DFT results

interstitially incorporated Ga in amorphous Si3N4, average of the lowest-energy sites of the cells | DD-PBE0 on r2SCAN geometries (remark: not checked against measurements; a learned potential made the glass; the guest binds to a flaw of the glass in some cells; charge or spin leaves the guest in some cells) | (+/0) charge transition level above the VBM 3.26 eV
Si2N2O in Cmc21, interstitial H, net spin 0 μB at charge +1 and 1 μB at charge 0 | DFT-r2SCAN (remark: one charge is never the lowest (negative U); this method missed its lab check) | (+/0) charge transition level above the VBM 3.60 eV | (+/0) charge transition level below the CBM 2.03 eV
interstitially incorporated Tl in amorphous SiO2, average of the lowest-energy sites of the cells | DD-PBE0 on r2SCAN geometries (remark: not checked against measurements; a learned potential made the glass) | (+/0) charge transition level above the VBM 7.85 eV
α-quartz SiO2, Cr_{Si} center, most stable geometry for each charge state | DFT-r2SCAN (remark: not checked against measurements) | (0/-) charge transition level above the VBM 4.19 eV | pressure coefficient of the (0/-1) transition level relative to the valence band maximum 59 meV/GPa | d[E_C − ε(0/-1)]/dP 34 meV/GPa
GeAsSe in Pnna, B_{i} center | DFT-HSE06 (remark: a charge may not be stable; a lower state may be missing; the guest may have taken a host atom's site; this method missed its lab check) | (3+/+) charge transition level above the VBM 0.14 eV | (3+/+) charge transition level below the CBM 2.17 eV
one N atom replacing one O atom in amorphous In-Ga oxide (In:Ga atomic ratio 1:2), at the oxygen site bound to gallium at 1.89 and 2.10 Å and to indium at 2.21 and 2.24 Å prior to defect formation | DFT-HSE06 (remark: a learned potential made the glass; not checked against measurements, and a related check on crystals missed; one site in one model) | (+/-) charge transition level above the VBM 1.93 eV
cassiterite (SnO2), In_{Sn} center | DD-RSH-CAM (remark: a lower state may be missing; the carriers may be the host's own; a charge may not be stable; the host's gap may be too wide; this method missed its lab check) | (+/0) charge transition level above the VBM 0.75 eV | (+/0) charge transition level below the CBM 3.39 eV
anatase (TiO2), C_{Ti} center | r2SCAN with HSE06 band edges (remark: the carriers may be the host's own; a charge may not be stable; the host's gap is unsure; the carriers probably lie mostly on the host's atoms) | (4+/3+) charge transition level above the VBM 0.75 eV | (4+/3+) charge transition level below the CBM 2.89 eV
monoclinic ZrO2 in P21/c, Vac_{O} center, O site with Zr coordination number 4 and average bond distance 2.21 Å, supercell moment 1 μB for charge +1, 0 μB for charge 0, metastable atomic arrangement for charge +1 | DD-r2SCAN | (+/0) charge transition level above the VBM 4.10 eV | (+/0) charge transition level below the CBM 1.91 eV
wurtzite GaN, Os_{Ga} center, net magnetization 0 μB (q = +1), 1 μB (q = 0) | DD-r2SCAN | (+/0) charge transition level above the VBM 3.05 eV | (+/0) charge transition level below the CBM 0.64 eV
N substituting for Se in free-standing monolayer 1T-PtSe2 | rev-vdW-DF2 (remark: such values missed their lab check) | (+/0) charge transition level above the VBM -0.13 eV | (+/0) charge transition level below the CBM 1.43 eV | ε(+1/0) vs. vacuum -5.99 eV | (0/-) charge transition level above the VBM 1.32 eV | (0/-) charge transition level below the CBM -0.02 eV | ε(0/-1) vs. vacuum -4.54 eV
HfO2 in Pca21, Ti on Hf's site | G₀W₀@r2SCAN + r2SCAN relaxation energies (remark: less sure for a partly filled d or f shell; the host's gap may be too narrow; not converged with the cell's size; not checked against measurements) | (0/-) charge transition level above the VBM 3.89 eV
sapphire (Al2O3), Ru_{Al} center, net magnetization 1 μB (q = 0), 0 μB (q = -1) | DFT-r2SCAN (remark: this method missed its lab check) | (0/-) charge transition level above the VBM 3.68 eV | (0/-) charge transition level below the CBM 3.47 eV
In on Mo's site in free-standing monolayer 2H-MoS2 | r2SCAN+rVV10 + SOC (remark: such values missed their lab check) | (+/0) charge transition level above the VBM -0.05 eV | (+/0) charge transition level below the CBM 1.78 eV | ε(+1/0) vs. vacuum -6.18 eV
interstitially incorporated Al in amorphous Sc2O3, average of the lowest-energy sites of the cells | PBEsol on r2SCAN geometries (remark: not checked against measurements; a learned potential made the glass; charge or spin leaves the guest in some cells; a charge between them is left out, as it didn't stay on the guest) | (3+/+) charge transition level above the VBM 3.21 eV
an extra Ru atom in amorphous Si4O5N2, mean over cells' lowest sites | DFT-r2SCAN (remark: not checked against measurements; a learned potential made the glass; inside a band) | (3+/2+) charge transition level above the VBM -0.68 eV
cristobalite-like GeSe2 in I-42d, Al on Ge's site | DFT-HSE06 (remark: a lower state may be missing; the host's gap may be too narrow; not checked against measurements) | (+/-) charge transition level above the VBM 0.31 eV | (+/-) charge transition level below the CBM 2.17 eV
3C-SiC in F-43m, B on C's site next to P on Si's site, in its lowest form at each charge | DFT-r2SCAN (remark: one charge would lose its carrier to a band; not checked against measurements) | (+/0) charge transition level above the VBM -0.04 eV | pressure coefficient of the (+1/0) transition level relative to the valence band maximum 1 meV/GPa | d[E_C − ε(+1/0)]/dP -3 meV/GPa
B-Nb2O5, Mg_{i} center | DD-RSH-CAM (remark: a lower state may be missing; this method missed its lab check) | (2+/+) charge transition level above the VBM 4.37 eV | (2+/+) charge transition level below the CBM 0.59 eV
bixbyite In2O3 in Ia-3, vacancy of In, in its lowest form at each charge | DFT-HSE06 (remark: its two charges lie on unlike sites or axes; not checked against measurements) | (0/3-) charge transition level above the VBM 2.09 eV
O interstitial in low-density amorphous InGaZnO4 (5.24 g/cm³), at a site where it rests at charge 0 as a peroxide ion, with O bonded to Ga at 1.91 Å, Ga at 1.95 Å, and O bonded to In at 2.17 Å | HSE06 (relaxed in HSE06) (remark: a learned potential made the glass; not checked against measurements, and a related check on crystals missed; one site in one model) | (0/2-) charge transition level above the VBM 1.64 eV
wurtzite CdSe, Si_{i} center | r2SCAN+rVV10 with HSE06 band edges (remark: a lower state may be missing; the guest may have taken a host atom's site; spin-orbit coupling matters here, and is left out; an unsure finite-size correction) | (4+/2+) charge transition level above the VBM 0.38 eV | (4+/2+) charge transition level below the CBM 1.21 eV
ordered PbZr0.5Ti0.5O3 in R3m, As_{Pb} center, 3a site, CN = 9 (O), d_avg = 2.77 Å | r2SCAN with HSE06 band edges (remark: the host's gap is unsure; this method missed its lab check) | (3+/+) charge transition level above the VBM 0.36 eV | (3+/+) charge transition level below the CBM 3.52 eV
ordered Hf0.5Zr0.5O2 in P21, Mg_{Hf} center, ordered alloy | r2SCAN with HSE06 band edges (remark: the carriers may be the host's own; a charge may not be stable; the host's gap may be too narrow; the carriers probably lie mostly on the host's atoms) | (2+/0) charge transition level above the VBM 0.35 eV | (2+/0) charge transition level below the CBM 5.36 eV